* amorphous SiCN:H dielectric whose H atomic fraction is 39% (represented by Si36N22C28H54), one Kr atom, at one cell's bottleneck, centred 2 Å from the nearest atom of the undisturbed glass, closest contact Kr to H 2.26 Å: transition-state theory on r2SCAN+rVV10 (remark: not checked against measurements; the glass is a bond-switching model; uncertain by an order of magnitude or more; a real film may be far more permeable) log₁₀[P/(mol m⁻¹ s⁻¹ Pa⁻¹)] (that cell, dilute gas, 25 °C) -30.1, log₁₀[P/(mol m⁻¹ s⁻¹ Pa⁻¹)] (that cell, dilute gas, 200 °C) -24.3, log₁₀[P/(mol m⁻¹ s⁻¹ Pa⁻¹)] (that cell, dilute gas, 400 °C) -21.3
* complex of Hf(C2H5)Cl3 with Al(C2H5)2Cl formed when HfCl4 and Al(C2H5)3 exchange ligands in the gas phase, singlet: ωB97X-D3(BJ) r(Al–Cl) for the bond made in the reaction 2.29 Å, bond order (Mayer) of the Al–Cl bond formed on going from reactants to products 0.62
* bare a-InGaZnO4 surface, I atom (bonded to Si, and to In of the surface) of intact adsorbed SiH2I2, coverage 0.86 per nm²: r2SCAN ΔSCF on r2SCAN+rVV10 geometries (remark: not checked against measurements; one small patch, and a learned potential made the glass; at best metastable, as a reacted form is lower) ΔE_B(I 3d5/2) relative to Si-bonded I in SiH2I2 gas -0.36 eV, I 3d5/2 XPS shift due to initial-state effects, relative to Si-bound I in SiH2I2 vapor 1.14 eV, final-state contribution to the I 3d5/2 core-level shift relative to I bonded to Si in gas-phase SiH2I2 -1.50 eV
* splitting of surface-bound NbBr into adsorbed niobium and bromine atoms on Si-terminated NbSi2(10-12): r2SCAN+rVV10//rev-vdW-DF2 (remark: this method puts whole depositions too far uphill; the surface itself rearranges) reaction energy for separately adsorbed reactants and products 0.55 eV
* hexagonal SiC (silicon carbide) in P6_3mc, no. 186, single Shockley stacking fault (1SSF) (3,1) on the (0001) plane, 4H polytype, Zhdanov numbers counted towards the Si face, under 2% compressive biaxial strain in the plane: HSE06 on r2SCAN geometries fault-induced potential step ΔV (electron potential energy), crossing towards the cation face 0.001 eV
* the reaction CNH2* → CNH* + H* on Al-terminated θ-CuAl2(001): RPBE//rev-vdW-DF2 (remark: not checked against measurements) reaction energy for separately adsorbed reactants and products 0.19 eV
* (102) twin interface in monoclinic ZrO2: PBEsol (remark: from thin grains and few k-points, so it can be tenths of an eV off) calculated band gap 3.78 eV
* W(NtBu)2(NMe2)2 adsorbed on β-Si3N4(0001) with 6.0 NH2 and 6.0 NH per nm², coverage 0.67 per nm², intact: ωB97M-V//r2SCAN+rVV10 (remark: not checked against measurements) adsorbate binding energy E_b (more negative = stronger binding) -0.90 eV
* H-passivated Si(100)-2×1 with each dimer atom bonded to one H, reaction Si-H* + Hf(NMe2)4 → Si-Hf(NMe2)3* + HNMe2 (Hf(NMe2)4 = tetrakis(dimethylamido)hafnium) at a full inhibitor layer of butylphosphonic acid (bound by BuPO3H2 + H* → PC4H10O3* + H2; 5.1 per nm²), less one molecule per cell,, 1.18 nm² cell: r2SCAN+rVV10 (remark: not checked against measurements; a structure isn't fully relaxed; a surface atom is drawn up, over an unknown barrier; from a constrained structure, not a true saddle; its electronic state is in doubt; other bonds change too) apparent barrier (transition state vs. separated reactants) 6.51 eV, activation barrier relative to the adsorbed state 7.18 eV
* H at the Σ11 (113)[1-10] symmetric tilt grain boundary in bcc Mo, one solute atom per 0.99 nm²: PBEsol (remark: only its sign in r2SCAN was checked against measurements) Rice-Wang change in work of separation per solute atom, solute at its most stable site on either fracture surface (negative if embrittling) -0.48 eV
* isolated N⁰–Rb⁰ atom pair, lowest electronic state found, head-on collision, by centre-of-mass energy: scalar-relativistic r2SCAN (remark: not checked against measurements) distance of closest approach r_0 at E = 1 eV 1.826 Å, distance of closest approach r_0 at E = 3 eV 1.566 Å, distance of closest approach r_0 at E = 10 eV 1.290 Å, distance of closest approach r_0 at E = 30 eV 1.069 Å, distance of closest approach r_0 at E = 100 eV 0.838 Å, distance of closest approach r_0 at E = 300 eV 0.621 Å
* Cl⁺ fragment ion production via e⁻ + InCl2(NSi2H6) → InCl(NSi2H6) + Cl⁺ + 2e⁻ in the gas phase: B2GP-PLYP-D3(BJ)//ωB97X-D3(BJ) (remark: not checked against measurements) thermochemical onset at 0 K 16.63 eV
* Si(OSiH3)3-H + H2F3⁻ (Si-H cleavage in water, Si native oxide cluster model), 3 further explicit waters, etchant at 1 mol/L, associative path: LC-ωPBE-D3(BJ)/SMD//B3LYP-D4 (remark: this method missed its lab check; B3LYP-D4 and ωB97M-V disagree, so the saddle may be misplaced) activation free energy at 25 °C (largest rise from the reactants or any earlier minimum) 87.1 kJ/mol, log₁₀(k_TST/s⁻¹) per bond (25 °C, [etchant] = 1 M) -2.5
* clean Ru(0001), HfCl4 adsorbed on a full inhibitor layer of 1-hexyne (bound by BuCCH → C6H9* + ½ H2; 6.3 per nm²), 1.57 nm² cell: transition-state theory on optB88-vdW//r2SCAN+rVV10 (remark: not checked against measurements; with estimated vibrations) log10 of the rate constant for non-dissociative desorption in s⁻¹ at 150 °C 12.4
* isolated Xe⁰–Bi⁰ atom pair, lowest electronic state found, spin-unrestricted: scalar-relativistic r2SCAN N↑ − N↓ at 0.4 Å separation 1, N↑ − N↓ at 0.45 Å separation 1, N↑ − N↓ at 0.5 Å separation 1, N↑ − N↓ at 0.6 Å separation 1, N↑ − N↓ at 0.7 Å separation 3, N↑ − N↓ at 1 Å separation 1
* amorphous In-Ga oxide (In:Ga = 1:1), In atom (bonded to 5 O; 3.49 Å from the defect) at an O vacancy (charge 0; the missing O was bonded to 1 In and 2 Ga; nearest metals Ga at 1.5 Å, Ga at 1.6 Å, In at 2.3 Å, In at 3.5 Å and Ga at 3.6 Å): r2SCAN (remark: such values missed their lab check, which had only other elements; a learned potential made the glass; includes a lasting rearrangement of the glass) nuclear quadrupole interaction constant C_Q(¹¹⁵In) -339 MHz, quadrupolar asymmetry 0.87